1. Rh5GaS8 [F222, #22], N atom occupying a S lattice site (next to 1 Ga and 3 Rh), 1 out of 16: r2SCAN+rVV10 density of states within about 0.4 eV of the Fermi level 0.378 states/eV per atom
2. BaLa2O4 [Fd-3m, #227], Rb atom occupying a Ba lattice site, 1 out of 4: DD-r2SCANH computed gap between filled and empty levels 0.000 eV, net spin moment of the cell 1 μB, largest spin moment on one atom 0.117 μB